Computed values

* amorphous HfO2 film with TaN(001) top and bottom electrodes and 4.8 × 10¹⁴ cm⁻² of extra oxygen, Ta atom (bonded to 2 O at 1.97 to 2.10 Å and 4 N at 2.00 to 2.16 Å; bonded to the added N; 0.6 Å outside the electrode's outer plane) at interstitial N (1.6 Å into the amorphous HfO2 from the electrode's outer plane) in a stack: LAK ΔSCF on r2SCAN geometries (remark: atoms' shifts narrowly missed their lab check; one small model of the interface; the stack has a lower, rebuilt form; includes a wider rearrangement of the stack) Ta 4f binding-energy shift from gaseous TaF5 (Fermi-level reference for the solid, vacuum-level reference for the gas) -11.01 eV, Ta 4f core-electron binding energy (CEBE) minus its mean inside the electrode without the defect 0.77 eV